## α-cristobalite SiO2(101) with 4.9 single silanols per nm², Sb atom (in C8H23OSb2Si2; bonded to 2 Si and Sb) of the adsorbed product of the step O-Sb(OEt)2* + Sb(SiMe3)3 → O-Sb(OEt)(Sb(SiMe3)2)* + SiMe3(OEt) (earlier: Sb(OEt)3 binds at O-H and loses OEt as EtOH), coverage 0.61 per nm²
HSE06 ΔSCF on r2SCAN+rVV10 geometries results
remark: not checked against measurements; the product may have lower forms; less sure, as electrons probably drifted into a level that the hole pulls down
core-level Sb 3d5/2 binding-energy shift (relative to Sb bonded to 3 Si in gaseous Sb(SiMe3)3): 0.48 eV

## pristine α-Al2O3(0001), ordered monolayer of the carboxylic acid C7H5F9O2 (R-COOH → RCOO* + H*, R = 1H,1H,2H,2H-perfluorohexyl, H* on a surface anion), 2-molecule cell, 2.04 molecules/nm²
r2SCAN+rVV10 on rev-vdW-DF2 geometries results
remark: this kind of calculation missed its lab check; such changes were mostly too negative; includes a rearrangement of the surface; a surface atom has sunk, which raises the work function, and another form may be as low
work function change upon coating (vacuum level shift, no band bending): -0.26 eV

## antiferrodistortive strontium titanium oxide, substitutional gold impurity at the titanium site, overall spin moment 0 μB when the defect charge is +1, 1 μB when it is 0
HISS results
remark: one charge is never the lowest (negative U); the carrier changes its orbital on the way; depends on the cell's size; may include a distortion of the host itself; from an extrapolated curve; such barriers missed their lab check, and real ones can be far lower
classical electron capture barrier at charge +1 from the configuration coordinate diagram: 0.00 eV

## RhSi (rhodium silicide) (P2_13, No. 198), B20 structure, relaxed tension in the [100] direction
r2SCAN results
minimum eigenvalue of the acoustic tensor at 5% tensile strain: 26.0 GPa

## the reaction N2H4* → 2 NH2* on Mo(110) precovered with 6.2 I per nm², 1.12 nm² cell
r2SCAN+rVV10//rev-vdW-DF2 results
remark: the same calculation in rev-vdW-DF2 missed its lab check on clean surfaces' barriers; any barrier to entering the layer is left out; only an estimate, as no saddle converged
apparent activation energy relative to the gas-phase reactant: -0.38 eV

## diamond cubic silicon (Fd-3m, No. 227), interstitial calcium atom, charge 0, spin 1, about C3v symmetry, nucleus: Si with 4 Si at 2.34 to 2.49 Å and 1 Ca at 2.82 Å, 2.82 Å from the atom with the most spin, mean of 3 alike
DD-PBE0 on HSE06 geometries results
remark: probably depends on the cell's size; the isotropic part lacks core polarization
isotropic hyperfine constant a(²⁹Si): 2.10 MHz
anisotropic ²⁹Si hyperfine constant b (A∥ = a + 2b): -0.86 MHz

## Al3Sc (scandium trialuminide) (Pm-3m, No. 221), Zr randomly substituted for Sc, Sc-site fraction 12%, overall site fraction 2.9/100
LDA on PBEsol geometries results
g(EF), electronic density of states per atom at the Fermi level: 0.33 states/(eV atom)

## a free-standing (-111) film of 6 cation layers cut from monoclinic (P21/c) HfO2, with 2 H2O taken up on each face, doped with 2 Al for Hf and 1 O vacancy per 44 Å² cell, dopants in the outermost cation layer
r2SCAN+rVV10 results
remark: this method missed its lab check; includes a lasting rearrangement of the host
energy change on moving Al from the slab center to the given site (negative if downhill): -1.175 eV per Al

## ferroelectric orthorhombic hafnium dioxide, tantalum–nitrogen defect pair (Ta_Hf–N_O), charge +1, spin 1/2, on the O site with 3 Hf at a mean 2.10 Å, about C1 symmetry, nucleus: O with 1 Ta at 2.07 Å and 2 Hf at 2.08 to 2.18 Å, 2.63 Å from the atom with the most spin
r2SCAN on HSE06 geometries results
remark: the electron may be partly the host's own
¹⁷O quadrupolar coupling constant CQ: 1.80 MHz
atomic spin population (Voronoi partitioning): 0.039 electrons

## Ge vacancy near the interface of pseudomorphic Si on Si0.75Ge0.25(001), 2.1 Å into the Si0.75Ge0.25 from interface 1, at a site bonded to 4 Si, Fermi level at the VBM of Si0.75Ge0.25, against Ge
r2SCAN results
remark: one site in one model; not checked against measurements
E^f (q = +2): 4.37 eV
E^f (q = +1): 4.13 eV
E^f (q = -2): 4.77 eV

## amorphous In-Zn oxide (In:Zn = 1:5), O atom (bonded to 4 Zn; 3.38 Å from the defect) at interstitial H (charge +1; as a hydroxyl; nearest metals Zn at 2.3 Å, Zn at 2.4 Å, In at 2.5 Å, In at 2.7 Å and Zn at 2.9 Å)
HSE06 on r2SCAN geometries results
remark: such values missed their lab check; a learned potential made the glass
NQCC C_Q for ¹⁷O: -1.76 MHz

## indium interstitial close to the amorphous Al2O3/amorphous InGaZn4O7 interface, 4.5 Å into the amorphous Al2O3 from interface 2, bonded to 6 O at charge +3, bonded to 1 Al + 1 O at charge +1
TASK results
remark: one site in one model; one charge is only metastable; the same calculation in HSE06 missed its lab check
ε(+3/+2) − E_VBM, a-InGaZn4O7: 2.90 eV
ε(+3/+1) − E_VBM, a-InGaZn4O7: 2.53 eV

## the reaction SiHCl3* → SiCl3* + H* on Si-terminated Mo3Si(110) precovered with 3.7 N(CH3)2 per nm², 1.35 nm² cell
rev-vdW-DF2 results
remark: the layer rearranges into a higher form than its reference, and a lower one may exist; the search may have missed a lower arrangement of the layer
dTS(Si-H), breaking bond: 1.55 Å
absolute value of the transition-state imaginary frequency, frozen slab: 96 cm-1
net Bader charge on the adsorbate in the activated complex: -0.18 e
ZPE(TS) − ZPE(reactant state): -0.05 eV

## baddeleyite (zirconium oxide), substitutional palladium impurity at the zirconium site, charge -3, spin 1/2, about C1 symmetry, nucleus: O with 2 Zr at 1.96 to 2.05 Å and 1 Pd at 2.16 Å, 2.16 Å from the atom with the most spin
r2SCAN on HSE06 geometries results
remark: in a test radical the isotropic part was over 25% off the all-electron value
Fermi contact hyperfine coupling a_iso of ¹⁷O: -55.8 MHz
¹⁷O anisotropic hfi parameter (A∥ − a)/2: -8.12 MHz

## Ge vacancy near the SiO2/Si0.5Ge0.5(001) interface (Si0.5Ge0.5 strained to Si), at a depth of 6.4 Å in the Si0.5Ge0.5 from interface 1, with 2 Ge + 2 Si as nearest neighbors
HSE06 results
remark: one site in one model; a nearby site is lower; a lower state of another sort isn't counted; this method missed its lab check
ε_vert(-1→-2) − E_VBM(Si0.5Ge0.5): 0.70 eV
Franck-Condon shift in the final state of the -1 → -2 charge transition: 0.20 eV
ε_vert(-2→-1) − E_VBM(Si0.5Ge0.5): 0.31 eV
Franck-Condon shift in the final state of the -2 → -1 charge transition: 0.18 eV
mass-weighted atomic displacement on charge capture or emission, ΔQ (-1/-2): 4.8 amu^½ Å

## amorphous indium gallium zinc oxide with an atomic ratio of In:Ga:Zn = 1:1:2, O atom (bonded to 1 In and 2 Zn; 2.97 Å from the defect) at an O vacancy with one H 2.2 Å away (charge -1; as H on metal; the missing O was bonded to 2 Ga and 1 Zn; the metals nearest to the vacant site are Ga at 1.6 Å, Zn at 1.7 Å, Ga at 2.7 Å, Zn at 3.1 Å and Zn at 3.2 Å)
HSE06 on r2SCAN geometries results
remark: such values missed their lab check; a learned potential made the glass; metals trap two of the electrons, and in HSE06 such forms are almost never as stable as charge +1; includes a lasting rearrangement of the glass
NQCC C_Q for ¹⁷O: 4.98 MHz